Calculated properties

r²SCAN+D3(BJ) run on C7H5Br2NO2 [P-1, triclinic] finished: maximum first-shell H–neighbour separation r_max = 1.088 Å
r²SCAN+D3(BJ) run on C2H6Cl5SeTa [Cmc21, orthorhombic] finished: maximum first-shell H–neighbour separation r_max = 1.087 Å
rVV10 run on C15H15N3O2 [P-1, triclinic], pressurized to 2 GPa finished: maximum first-shell H–neighbour separation r_max = 1.101 Å, volume change = -9.844 %
HSE06+D3 run on C20H16Br2 [P-1, triclinic] finished: maximum first-shell H–neighbour separation r_max = 1.086 Å
r²SCAN+D3(BJ) run on C10H10Cl2HgN6O2 [P-1], at 6 GPa finished: maximum first-shell H–neighbour separation r_max = 1.080 Å, volume change = -18.06 %
r²SCAN+D3(BJ) run on C6H4ClNO2 [P1, triclinic], pressurized to 2 GPa finished: maximum first-shell H–neighbour separation r_max = 1.083 Å, volume change = -10.01 %
r²SCAN+D3(BJ) run on C3H5N3O4 [Cc] finished: maximum first-shell H–neighbour separation r_max = 1.076 Å
r²SCAN+D3(BJ) run on C20H20S2 [P-1], at 2 GPa finished: maximum first-shell H–neighbour separation r_max = 1.093 Å, volume change = -12.18 %
r²SCAN+D3(BJ) run on C11H7AuIN [P-1, triclinic], pressurized to 2 GPa finished: maximum first-shell H–neighbour separation r_max = 1.082 Å, volume change = -11.74 %
HSE06+D3 run on C9H8BrNO2 [P-1, triclinic], pressurized to 6 GPa finished: maximum first-shell H–neighbour separation r_max = 1.085 Å, volume change = -21.59 %
HSE06+D3 run on C22H17N [C2], at 2 GPa finished: maximum first-shell H–neighbour separation r_max = 1.082 Å, volume change = -10.70 %
rVV10 run on C5H7N11O6 [P-1], at 2 GPa finished: maximum first-shell H–neighbour separation r_max = 1.081 Å, volume change = -8.060 %
r²SCAN+D3(BJ) run on C10H4N2S2 [P-1], at 2 GPa finished: maximum first-shell H–neighbour separation r_max = 1.081 Å, volume change = -10.21 %
HSE06+D3 run on H3PO4 [Cm], at 4 GPa finished: maximum first-shell H–neighbour separation r_max = 0.986 Å, volume change = -15.39 %
HSE06+D3 run on C12H6N2O2S [P21/c, monoclinic], pressurized to 6 GPa finished: maximum first-shell H–neighbour separation r_max = 1.080 Å, volume change = -20.51 %
HSE06+D3 run on C14H12Cl6Si2 [P-1], at 1.5 GPa finished: maximum first-shell H–neighbour separation r_max = 1.096 Å, volume change = -10.67 %
HSE06+D3 run on C16H10ZnN4O2 [P-1], +2.4% uniaxial strain along [100] finished: maximum first-shell H–neighbour separation r_max = 1.086 Å, ⟨ε_⊥⟩ = -0.851 %